Computed values

We ran HISS on NaCdAs(110) [No. 216] (film 4.6 angstroms in thickness) and found that its electron affinity is 2.5 eV. We ran LDA on PtS$_{2}$(001) [No. 227] (film 10.0 angstroms in thickness) and found that its electron affinity is 5.5 eV. We ran r2SCAN-L on a freestanding sheet of ScTaS$_{4}$ [No. 10] (1-layer) and found that its electron affinity is 5.8 eV. We ran r2SCAN on Ba$_{2}$SeTe(11$\bar{2}$0) [No. 166] (film 4.8 angstroms in thickness) and found that its electron affinity is 1.6 eV. When K$_{2}$PtSb$_{2}$(100) [No. 63] (film 6.9 angstroms in thickness) is calculated with r2SCAN+rVV10, the electron affinity is 1.8 eV. We ran HSEsol on NiV$_{2}$O$_{6}$(010) [No. 38] (film 10.7 angstroms in thickness) and found that its electron affinity is 6.0 eV. We ran LAK on a freestanding sheet of In$_{2}$Ga$_{2}$S$_{3}$Se (remark: doubtful) and found that its electron affinity is 3.9 eV. We ran HISS on HgP$_{2}$(001) [No. 96] (film 4.9 angstroms in thickness) and found that its electron affinity is 3.2 eV. When the (010) surface of Cd2HgZn2S5 [Cm] (7.9 Å film) is calculated with HSEsol, the electron affinity is 4.0 eV. We ran r2SCAN on a (010)-oriented slab of CaZrO$_{3}$ (~10 Å thick, indexed on the ordered crystal's axes, outermost Ca replaced by Mg) and found that its electron affinity is 2.0 eV. When SrY$_{2}$F$_{8}$(001) [No. 5] (film 5.1 angstroms in thickness) is calculated with LDA, the electron affinity is 2.0 eV. When LiAuH$_{2}$(11$\bar{2}$0) [No. 166] (film 7.8 angstroms in thickness) is calculated with r2SCAN+D3(BJ)-ATM, the electron affinity is 3.6 eV. When the (100) surface of TiMnO4 [I-4m2] (7.4 Å film) is calculated with vdW-DF-C09, the electron affinity is 5.8 eV. We ran optB86b-vdW on a neutral Hf$_{\mathrm{Ti}}$ center in a sheet of Hf$_{2}$TiSe$_{6}$ (36-site supercell) and found that its electron affinity is 5.3 eV. When a freestanding sheet of SiSb$_{2}$Te$_{4}$ [No. 166] (N = 2 layers) is calculated with LDA, the electron affinity is 4.4 eV. When a freestanding sheet of MgCd$_{2}$Cl$_{6}$ [No. 12] (1-layer) is calculated with r2SCAN+D3(BJ), the electron affinity is 3.4 eV.